{"formula": "anti-CdCl2-type Cs2O", "sg": "R-3m", "case": "(0001) plane strained biaxially by -2.25%, remaining dimensions unchanged", "xc": "DFT (r2SCAN)", "conduction-band effective mass [m0]": 0.38}
{"formula": "PtSe2", "case": "sheet", "xc": "DFT-PBEsol", "conduction-band effective mass [m0]": 0.29}
{"formula": "Ga2N3Y", "sg": "P-3m1", "xc": "DFT-PBE", "conduction-band effective mass [m0]": 0.28}
{"formula": "Hf2O6PbSr", "sg": "P4/mmm", "xc": "DFT (LDA)", "conduction-band effective mass [m0]": 0.64}